Crystal	Symmetry	System	expt.	Functional	Remark	Result
4H-S2Sn	P63mc	external pressure of 4 GPa	S2Sn (P-3m1) at ambient pressure: refractive index = 2.16 (at 589 nm, least principal value)	r2SCAN+rVV10	-	onset of strong absorption (10 per μm) 2.523 eV; reflectance at 589 nm 28.59 %; refractive index at 589 nm 3.297; extinction coefficient at 589 nm 0.049; refractive index at 193 nm 2.539; extinction coefficient at 193 nm 2.531
β-O	R-3m	at 1.5 GPa	-	TASK	-	net magnetic moment 1.00 μB per atom
rhombohedral CPd3	R-3c	keeping the Ni3C lattice	-	GGA-PBEsol	-	density of states within about 0.2 eV of the Fermi level 0.405 states/eV per atom
monoclinic MoP2	C2/m	uniaxial strain ∥ [001]: -1.2%	-	PET-OMat-S (machine-learned potential)	-	energy relative to the unstrained cell 1.679 meV/atom; uniaxial stress, positive in tension -2.861 GPa
trigonal BiBrPo	P3m1	-	-	r2SCAN+rVV10	-	mean electron effective mass 0.13 electron masses
Y4Hf3Zr3O18	Cm	at 7.5 GPa	-	HSE	doubtful	mean electron effective mass 0.88 electron masses
tetragonal Pd4SbSn	P4mm	-	-	HSE	-	lowest optical phonon at the zone centre (negative if imaginary) 48.84 cm⁻¹
NpAsTe	P4/nmm	+3% uniaxial strain along [001]	-	r2SCAN+SOC	-	density of states within about 0.2 eV of the Fermi level 0.946 states/eV per atom; largest spin moment on one atom 3.478 μB; largest orbital moment on one atom, in size 2.098 μB